HSE06 on r²SCAN geometries gives an O atom (bonded to 1 In, 1 Ga and 2 Zn at 2.01 to 2.21 Å) in amorphous In-Ga-Zn oxide (In:Ga:Zn = 1:3:2) (defect-free, quenched sample 4) (remark: such values missed their lab check; a learned potential made the glass) a ¹⁷O quadrupole coupling constant (C_Q) of -2.64 MHz.
LAK on r²SCAN geometries gives an O atom (bonded to 2 In and 1 Ga; 3.99 Å from the defect) at an O vacancy (charge +2; the missing O was bonded to 2 In and 2 Zn; nearest metals In at 2.0 Å, Zn at 2.5 Å, In at 2.6 Å, Zn at 3.1 Å and Zn at 3.3 Å) in low-density a-InGaZnO4 model with ρ = 5.53 g·cm⁻³ (remark: such values missed their lab check; a learned potential made the glass; includes a lasting rearrangement of the glass) a ¹⁷O quadrupole coupling constant (C_Q) of 5.57 MHz.
DFT (r2SCAN) gives an O atom (bonded to 1 Ga and 2 Zn; to 1 Ga and 3 Zn without the defect; 3.01 Å from the defect) at interstitial H (charge -1; as a hydroxyl; nearest metals Zn at 2.5 Å, Zn at 2.6 Å, In at 2.7 Å, Ga at 3.0 Å and Zn at 3.0 Å) in amorphous multicomponent oxide with In, Ga and Zn cations in a mole ratio of 1:3:6 (remark: such values missed their lab check; a learned potential made the glass; it may ionize in a larger cell; metals trap two of the electrons, and in HSE06 such forms are almost never as stable as charge +1; includes a lasting rearrangement of the glass) a ¹⁷O quadrupole coupling constant (C_Q) of 4.14 MHz and an electric-field-gradient (EFG) asymmetry η of 0.56.
HSE06 on r²SCAN geometries predicts that an O atom (bonded to 2 In and 2 Zn; 3.98 Å from the defect) at interstitial H (charge -1; as H on metal; nearest metals In at 1.9 Å, In at 1.9 Å, In at 3.1 Å, Zn at 3.1 Å and Zn at 3.2 Å) in indium zinc oxide (amorphous, 1 In per 2 Zn) (remark: such values missed their lab check; a learned potential made the glass; usually not the lowest form at this charge) has a ¹⁷O quadrupole coupling constant (C_Q) of 1.57 MHz.
DFT (r2SCAN) gives an O atom (neighbours Zn at 1.95 Å (which has 4 O), Zn at 1.96 Å (4 O), Zn at 2.05 Å (4 O), In at 2.23 Å (6 O); 2.9 Å from the defect) at an O vacancy (charge +2; the missing O was bonded to 2 In and 2 Zn; nearest metals In at 2.0 Å, Zn at 2.3 Å, Zn at 2.3 Å, In at 3.0 Å and Zn at 3.4 Å) in amorphous In-Ga-Zn oxide (In:Ga:Zn = 3:1:1) (remark: such values missed their lab check; a learned potential made the glass; includes a lasting rearrangement of the glass) a ¹⁷O quadrupole coupling constant (C_Q) of -2.80 MHz and an electric-field-gradient (EFG) asymmetry η of 0.15.
LAK on r²SCAN geometries predicts that an O atom (bonded to 3 In and 1 Zn; 2.82 Å from the defect) at an O vacancy (charge 0; the missing O was bonded to 2 In, 1 Ga and 1 Zn; nearest metals Ga at 1.3 Å, In at 2.0 Å, In at 2.4 Å, Zn at 2.5 Å and In at 3.5 Å) in amorphous In-Ga-Zn oxide (In:Ga:Zn = 4:1:1) (remark: such values missed their lab check; a learned potential made the glass) has a ¹⁷O quadrupole coupling constant (C_Q) of -3.83 MHz.
HSE06 on r²SCAN geometries predicts that an O atom (bonded to 3 Ga; 2.23 Å from the defect) at an O vacancy holding one H (charge -1; as H on metal; the missing O was bonded to 3 Ga; nearest metals Ga at 1.5 Å, Ga at 1.6 Å, Ga at 2.1 Å, Ga at 2.7 Å and Ga at 3.4 Å) in amorphous multicomponent oxide with In, Ga and Zn cations in a mole ratio of 1:4:1 (remark: such values missed their lab check; a learned potential made the glass; metals trap two of the electrons, and in HSE06 such forms are almost never as stable as charge +1) has a ¹⁷O quadrupole coupling constant (C_Q) of 5.35 MHz.
HSE06 on r²SCAN geometries gives an O atom (bonded to 1 In, 1 Ga and 1 Zn; 2.86 Å from the defect) at an O vacancy (charge 0; the missing O was bonded to 3 Ga; nearest metals Ga at 1.6 Å, Ga at 1.8 Å, Ga at 2.4 Å, Zn at 2.7 Å and Ga at 3.5 Å) in amorphous In-Ga-Zn oxide (In:Ga:Zn = 1:2:1) (remark: such values missed their lab check; a learned potential made the glass) a ¹⁷O quadrupole coupling constant (C_Q) of 6.03 MHz.
LAK on r²SCAN geometries gives an O atom (neighbours In at 2.06 Å (which has 5 O), In at 2.14 Å (5 O), In at 2.19 Å (6 O); 3.16 Å from the defect) at an O vacancy (charge 0; the missing O was bonded to 3 In and 1 Zn; nearest metals In at 2.0 Å, In at 2.4 Å, Zn at 2.6 Å, In at 2.8 Å and Zn at 3.4 Å) in amorphous In-Zn oxide (In:Zn = 1:1) (remark: such values missed their lab check; a learned potential made the glass) a ¹⁷O quadrupole coupling constant (C_Q) of 2.80 MHz and an electric-field-gradient (EFG) asymmetry η of 0.35.
HSE06 on r²SCAN geometries predicts that an O atom (bonded to 3 In; 2.82 Å from the defect) at interstitial H (charge -1; as H on metal; nearest metals In at 1.8 Å, In at 2.0 Å, In at 3.1 Å, In at 3.4 Å and In at 3.4 Å) in amorphous form of In2O3 (remark: such values missed their lab check; a learned potential made the glass; usually not the lowest form at this charge; includes a lasting rearrangement of the glass) has a ¹⁷O quadrupole coupling constant (C_Q) of 4.71 MHz.
HSE06 on r²SCAN geometries gives an O atom (bonded to 1 Ga and 3 Zn at 1.87 to 2.23 Å) in amorphous multicomponent oxide with In, Ga and Zn cations in a mole ratio of 1:1:2 (sample 3, generated by quenching, no defect introduced) (remark: such values missed their lab check; a learned potential made the glass) a ¹⁷O quadrupole coupling constant (C_Q) of 3.25 MHz.
DFT (r2SCAN) predicts that an O atom (bonded to 4 Zn; 3.26 Å from the defect) at an O vacancy (charge 0; the missing O was bonded to 1 In and 3 Zn; nearest metals Zn at 1.8 Å, Zn at 1.8 Å, Zn at 1.8 Å, In at 2.2 Å and Zn at 3.1 Å) in indium zinc oxide (amorphous, 1 In per 3 Zn) (remark: such values missed their lab check; a learned potential made the glass; includes a lasting rearrangement of the glass) has a ¹⁷O quadrupole coupling constant (C_Q) of -2.33 MHz and an electric-field-gradient (EFG) asymmetry η of 0.26.
DFT (r2SCAN) predicts that an O atom (bonded to 3 Ga; 2.67 Å from the defect) at an O vacancy (charge +2; the missing O was bonded to 1 Ga and 2 Zn; nearest metals Ga at 2.3 Å, Zn at 2.9 Å, Ga at 2.9 Å, Zn at 2.9 Å and Ga at 3.3 Å) in gallium zinc oxide (amorphous, 5 Ga per 1 Zn) (remark: such values missed their lab check; a learned potential made the glass) has a ¹⁷O quadrupole coupling constant (C_Q) of 6.95 MHz and an electric-field-gradient (EFG) asymmetry η of 0.21.
LAK on r²SCAN geometries predicts that an O atom (bonded to 4 In; 2.85 Å from the defect) at an O vacancy (charge 0; the missing O was bonded to 3 In and 1 Zn; nearest metals In at 1.8 Å, Zn at 2.4 Å, In at 2.6 Å, In at 2.7 Å and In at 3.0 Å) in indium zinc oxide (amorphous, 5 In per 1 Zn) (remark: such values missed their lab check; a learned potential made the glass; it may ionize in a larger cell) has a ¹⁷O quadrupole coupling constant (C_Q) of -0.65 MHz.
HSE06 on r²SCAN geometries predicts that an O atom (bonded to 3 Ga and 1 Zn; 2.66 Å from the defect) at interstitial H (charge -1; as H on metal; nearest metals Zn at 1.6 Å, Ga at 2.6 Å, Ga at 2.7 Å, Ga at 3.1 Å and Ga at 3.1 Å) in amorphous multicomponent oxide with In, Ga and Zn cations in a mole ratio of 2:3:1 (remark: such values missed their lab check; a learned potential made the glass; usually not the lowest form at this charge) has a ¹⁷O quadrupole coupling constant (C_Q) of -3.38 MHz.
HSE06 on r²SCAN geometries gives an O atom (bonded to 4 In; 3.52 Å from the defect) at an O vacancy holding one H (charge +1; as H on metal; the missing O was bonded to 3 In and 1 Ga; nearest metals In at 2.0 Å, Ga at 2.0 Å, In at 2.7 Å, In at 3.3 Å and Ga at 3.6 Å) in amorphous multicomponent oxide with In, Ga and Zn cations in a mole ratio of 2:1:1 (remark: such values missed their lab check; a learned potential made the glass) a ¹⁷O quadrupole coupling constant (C_Q) of -1.66 MHz.